Computed values

* La₁₂ZrPd₁₂Sn₁₁ (space group Amm2): r2SCAN meta-GGA heat of formation -0.93 eV atom⁻¹
* Na₂YBiTe₄ (space group P2/m): r²SCAN+rVV10 incompressibility 33 GPa
* CaSnTeO₆ (space group P312): r²SCAN+U, scaled to measurement E_em(Mn²⁺) from r²SCAN+U 2.44 eV
* Sr₉Ru₁₆O₄₈(O₂)₂ (space group P-1): r²SCAN, for its lowest face γ_s 0.34 J/m², E_vac − E_VBM for this surface 4.82 eV
* InZr₂CS₂(0001) surface (space group P-3m1): r2SCAN meta-GGA surface energy 0.05 J/m²
* Ac₂ScAlO₆ (space group R-3): r²SCAN with spin-orbit coupling r²SCAN spin-splitting energy ΔE at the VBM 0.000 meV, linear-in-k spin-splitting parameter of the valence band edge from r²SCAN 0.00 eV Å, r2SCAN Rashba fraction of the VBM spin texture 0.00 %, spin splitting at the bottom of the conduction band with the r2SCAN meta-GGA 0.000 meV, r2SCAN k-linear spin-splitting coefficient at the CBM 0.00 eV Å
* Cu₉Mg₂GaSn₄Te₁₆ (space group P2): r²SCAN+rVV10 computed band gap 0.00 eV
* CdGe2O5 (space group P-1): r2SCAN meta-GGA atomic volume 11.2 Å3/atom
* AgBi₅Nb₄O₁₈(011) surface (space group Pmc2₁): r2SCAN meta-GGA (remark: perhaps lowered by a distortion) surface energy 0.86 J/m²
* Hg2Mo3I7Br (space group P-1): r²SCAN+rVV10 modulus of elasticity in tension 13 GPa
* Be2Si2AsP3 (space group C2), Li on Be's site: the study of a defect (r²SCAN, against HSE06's band edges) E_f(defect) at E_F = (E_V + E_C)/2 for the most favorable chemical potentials 1.21 eV
* AgHgCdTe₃(11-2) surface (space group C2/m): r²SCAN+rVV10 surface energy 0.25 J/m²